cubic CaMgAl4 (space group F-43m), Cd_Al, Cd doping level: 25% / r2SCAN+rVV10 / density of states within about 0.4 eV of the Fermi level 0.485 states/eV per atom
rhombohedral AgInSe2 (space group R-3m), Mg_Ag, substitution level 1/7 / DFT-PBEsol / density of states within about 0.4 eV of the Fermi level 0.250 states/eV per atom
tetragonal Nb2Ge (space group I4/mcm), N_i^{×}, 24-site supercell / rev-vdW-DF2 / density of states within about 0.4 eV of the Fermi level 0.667 states/eV per atom
orthorhombic Mg3Au2In (space group Pmc21) / HISS / density of states within about 0.4 eV of the Fermi level 0.232 states/eV per atom
monoclinic YAg7Al5 (space group C2) / r2SCAN+SOC / density of states within about 0.4 eV of the Fermi level 0.277 states/eV per atom
orthorhombic Sc6CoAg2 (space group Amm2), V_Ag^{×}, 27-site supercell / TASK / density of states within about 0.4 eV of the Fermi level 1.174 states/eV per atom
MoPt2-type WPt2, Ir_Pt, substitution level 1/18 / r2SCAN+SOC / density of states within about 0.4 eV of the Fermi level 0.497 states/eV per atom
tetragonal AgCu15Al4 (space group P4/mmm), Cd_Al (site 1 of 2), Cd doping level: 12.5% / DFT-r2SCAN / density of states within about 0.4 eV of the Fermi level 0.281 states/eV per atom